Computed values

When TiTaFe2 (Fm-3m) is calculated with r²SCAN, the heat of formation is -0.14 eV/atom.
We ran r²SCAN on Ba2Cu2Se3 (#8) and found that its heat of formation is -1.37 eV/atom.
When BaMgVF6 (P2/m) is calculated with r2SCAN+U, the heat of formation is -3.62 eV/atom.
We ran r²SCAN on Ba2Sr2BeO5 (Immm) and found that its heat of formation is -2.84 eV/atom.
We ran r²SCAN on NaSmS2 (#166) and found that its heat of formation is -2.11 eV/atom.
We ran r²SCAN on YScVFe3 (P63mc) and found that its heat of formation is -0.01 eV/atom.
When Zn2Ru2O5 (#1) is calculated with r²SCAN, the heat of formation is -1.21 eV/atom.
When Fe3Co2Ni (#123) is calculated with r²SCAN, the heat of formation is -0.13 eV/atom.
When YPdGe (Pmmn) is calculated with r²SCAN, the heat of formation is -1.05 eV/atom.
We ran r²SCAN on Re4MnSi2 (#67) (no spin) and found that its heat of formation is -0.12 eV/atom.
When Ru2Cu3 (#164) is calculated with r²SCAN, the heat of formation is 0.06 eV/atom.
We ran r2SCAN+rVV10 on B4CN4 (Cm) and found that its heat of formation is -1.21 eV/atom.